DFT results

Formula, Symmetry, Functional, Result
TiPtSe4, No. 10, HSE06+D3, computed smallest direct gap 0.37 eV; crystallographic density Dx 7.55 g/cc; energy above the convex hull of competing phases 85 meV/atom
Ta3Ba2NaO10, No. 119, r2SCAN+rVV10, bulk modulus 102 GPa
CuNiO(SO4), P-1, r2SCAN+U, degree of spin polarisation of a current flowing in the best direction 0.0 %; largest altermagnetic splitting between spin-up and spin-down bands 0.00 eV; mean altermagnetic band splitting 0.000 eV
MgFeF6, Cmmm, r2SCAN+U, computed bandgap energy 0.25 eV
12R-Mn3CeBa4O12, -, r2SCAN, crystallographic density Dx 6.22 g/cc; energy above the convex hull of competing phases -21 meV/atom; cohesive energy per atom 5.64 eV per atom
Na2SiN2, No. 122, HSE06, volume per atom 11.3 A^3/atom
Sc3Co2F15, No. 25, r2SCAN+U, highest magnetic moment on any atom 3.14 μ_B; μ_0M_s 0.00 T; energy of the lowest non-ferromagnetic order relative to the ferromagnetic state -99 meV per magnetic atom
FeNiOF3, No. 12, r2SCAN+rVV10, energy of the lowest non-ferromagnetic order relative to the ferromagnetic state -105 meV per magnetic atom